When Li2KF3 in Immm, orthorhombic is calculated with HSE06, the ΘD (elastic) is 467.4 K.
When VLi2NaO4 in I-42m, tetragonal is calculated with PBEsol, the ΘD (elastic) is 441.1 K.
We ran PBEsol on ScRhGa in P-6m2 and found that its ΘD (elastic) is 288.2 K.
When Be3Mg2STe4 in R3m, rhombohedral is calculated with PBEsol, the ΘD (elastic) is 242.2 K.
We ran PBEsol on Sc2Sr3O6 in I4/mmm, tetragonal and found that its ΘD (elastic) is 459.0 K.
We ran PBEsol on TiHfPb2O6 in R3, rhombohedral and found that its ΘD (elastic) is 232.0 K.
When Mg4SSe2Te in R3m, rhombohedral is calculated with PBEsol, the ΘD (elastic) is 236.7 K.
We ran HISS on YLaS2 in P4/mmm, tetragonal and found that its ΘD (elastic) is 349.3 K.
We ran PBEsol on W2TaGe6 in C222, orthorhombic and found that its ΘD (elastic) is 415.6 K.
When GaSc2P in Cmcm, orthorhombic is calculated with PBEsol, the ΘD (elastic) is 435.4 K.
When In2Mg3Se6 in R3, rhombohedral is calculated with r2SCAN, the ΘD (elastic) is 209.9 K.
We ran PBEsol on NbTaC in Fmmm, orthorhombic and found that its ΘD (elastic) is 476.1 K.
When InPt2Mg in P4/mmm, tetragonal is calculated with PBEsol, the ΘD (elastic) is 282.4 K.
When Pd5Ti in Cmmm, orthorhombic is calculated with PBEsol, the ΘD (elastic) is 364.2 K.
When Al5PSb4 in R3m is calculated with PBEsol, the ΘD (elastic) is 305.3 K.
We ran LDA on K2NaI3 in I4/mmm, tetragonal and found that its ΘD (elastic) is 149.3 K.